gas-phase abstraction Ir(CH3NC(CH3)NCH3)(CO)2 + NH2 → Ir(CH3NC(CH3)NCH2)(CO)2 + NH3, Me-amd: N,N'-dimethylacetamidinate / ωB97M-V//ωB97X-D3(BJ) / Eckart tunneling factor at the highest transition state (100 °C): 1 / Eckart tunneling factor at the highest transition state (200 °C): 1 / Eckart tunneling factor at the highest transition state (300 °C): 1 / Eckart tunneling factor at the highest transition state (400 °C): 1
the gas-phase insertion TaH3Cp2 + SiF2 → TaH2(SiHF2)Cp2 / ωB97M-V//ωB97X-D3(BJ) / Eckart tunneling factor at the highest transition state (100 °C): 1 / Eckart tunneling factor at the highest transition state (200 °C): 1 / Eckart tunneling factor at the highest transition state (300 °C): 1 / Eckart tunneling factor at the highest transition state (400 °C): 1
gas-phase conversion of NbCl5 to NbBrCl4 via protonolysis by HBr with release of HCl / ωB97M-V//ωB97X-D3(BJ) / Eckart tunneling factor at the highest transition state (100 °C): 1.3 / Eckart tunneling factor at the highest transition state (200 °C): 1.2 / Eckart tunneling factor at the highest transition state (300 °C): 1.1 / Eckart tunneling factor at the highest transition state (400 °C): 1.1
gas-phase ligand exchange Mo((CH3)3CN)2Cl2 + AlH3 → MoH((CH3)3CN)2Cl + AlH2Cl / ωB97M-V//ωB97X-D3(BJ) / Eckart tunneling factor at the highest transition state (100 °C): 1 / Eckart tunneling factor at the highest transition state (200 °C): 1 / Eckart tunneling factor at the highest transition state (300 °C): 1 / Eckart tunneling factor at the highest transition state (400 °C): 1
the gas-phase protolysis NbH3Cp2 + HCOOH → NbH2(HCOO)Cp2 + H2 / ωB97M-V//ωB97X-D3(BJ) / Eckart tunneling factor at the highest transition state (100 °C): 1.1 / Eckart tunneling factor at the highest transition state (200 °C): 1.1 / Eckart tunneling factor at the highest transition state (300 °C): 1 / Eckart tunneling factor at the highest transition state (400 °C): 1
bimolecular gas-phase abstraction step CF3 + In(CH3)3 → CHF3 + In(CH2)(CH3)2 / ωB97M-V//ωB97X-D3(BJ) / Eckart tunneling factor at the highest transition state (100 °C): 6.1 / Eckart tunneling factor at the highest transition state (200 °C): 3.1 / Eckart tunneling factor at the highest transition state (300 °C): 2.2 / Eckart tunneling factor at the highest transition state (400 °C): 1.8
gas-phase conversion of RuF5 to Ru(HCOO)F4 via protonolysis by HCOOH with release of HF / ωB97M-V//ωB97X-D3(BJ) / Eckart tunneling factor at the highest transition state (100 °C): 1 / Eckart tunneling factor at the highest transition state (200 °C): 1 / Eckart tunneling factor at the highest transition state (300 °C): 1 / Eckart tunneling factor at the highest transition state (400 °C): 1
gas-phase conversion of TiF4 to Ti(PH2)F3 via protonolysis by PH3 with release of HF / ωB97M-V//ωB97X-D3(BJ) / Eckart tunneling factor at the highest transition state (100 °C): 1.5 / Eckart tunneling factor at the highest transition state (200 °C): 1.3 / Eckart tunneling factor at the highest transition state (300 °C): 1.2 / Eckart tunneling factor at the highest transition state (400 °C): 1.1
bimolecular gas-phase abstraction step CF3 + Sn(CH3)4 → CHF3 + Sn(CH2)(CH3)3 / ωB97M-V//ωB97X-D3(BJ) / Eckart tunneling factor at the highest transition state (100 °C): 8.7 / Eckart tunneling factor at the highest transition state (200 °C): 3.8 / Eckart tunneling factor at the highest transition state (300 °C): 2.5 / Eckart tunneling factor at the highest transition state (400 °C): 1.9
the gas-phase ligand exchange MoO2Br2 + TiCl4 → MoO2BrCl + TiBrCl3 / ωB97M-V//ωB97X-D3(BJ) / Eckart tunneling factor at the highest transition state (100 °C): 1 / Eckart tunneling factor at the highest transition state (200 °C): 1 / Eckart tunneling factor at the highest transition state (300 °C): 1 / Eckart tunneling factor at the highest transition state (400 °C): 1
vapor-phase ligand metathesis of InHCl2 with SiH4 giving InH2Cl and SiH3Cl / ωB97M-V//ωB97X-D3(BJ) / Eckart tunneling factor at the highest transition state (100 °C): 1.1 / Eckart tunneling factor at the highest transition state (200 °C): 1.1 / Eckart tunneling factor at the highest transition state (300 °C): 1 / Eckart tunneling factor at the highest transition state (400 °C): 1
gas-phase formation of CrO2(SiCl3)Cl and SiCl4 from CrO2Cl2 and Si2Cl6 by silylation / ωB97M-V//ωB97X-D3(BJ) / Eckart tunneling factor at the highest transition state (100 °C): 1 / Eckart tunneling factor at the highest transition state (200 °C): 1 / Eckart tunneling factor at the highest transition state (300 °C): 1 / Eckart tunneling factor at the highest transition state (400 °C): 1
gas-phase oxygen transfer Ir(Me-amd)(CO) + N2O → IrO(Me-amd)(CO) + N2, Me-amd: N,N'-dimethylacetamidinate / ωB97M-V//ωB97X-D3(BJ) / Eckart tunneling factor at the highest transition state (100 °C, singlet path): 1 / Eckart tunneling factor at the highest transition state (200 °C, singlet path): 1 / Eckart tunneling factor at the highest transition state (300 °C, singlet path): 1 / Eckart tunneling factor at the highest transition state (400 °C, singlet path): 1
vapor-phase ligand metathesis of ReF6 with SiCl4 giving ReClF5 and SiCl3F / ωB97M-V//ωB97X-D3(BJ) / Eckart tunneling factor at the highest transition state (100 °C): 1 / Eckart tunneling factor at the highest transition state (200 °C): 1 / Eckart tunneling factor at the highest transition state (300 °C): 1 / Eckart tunneling factor at the highest transition state (400 °C): 1
gas-phase protolysis Ru(Me-amd)2(CO)2 + N2H4 → Ru(Me-amd)(NH2NH)(CO)2 + HMe-amd, HMe-amd: N,N'-dimethylacetamidine, Me-amd: N,N'-dimethylacetamidinate / ωB97M-V//ωB97X-D3(BJ) / Eckart tunneling factor at the highest transition state (100 °C): 1 / Eckart tunneling factor at the highest transition state (200 °C): 1 / Eckart tunneling factor at the highest transition state (300 °C): 1 / Eckart tunneling factor at the highest transition state (400 °C): 1
gas-phase abstraction by NH2 from Cu(acetylacetonate)2, giving Cu(CH3C(O)CHC(CH2)O)(acetylacetonate) + NH3, acac: acetylacetonate / ωB97M-V//ωB97X-D3(BJ) / Eckart tunneling factor at the highest transition state (100 °C): 9 / Eckart tunneling factor at the highest transition state (200 °C): 3.8 / Eckart tunneling factor at the highest transition state (300 °C): 2.5 / Eckart tunneling factor at the highest transition state (400 °C): 1.9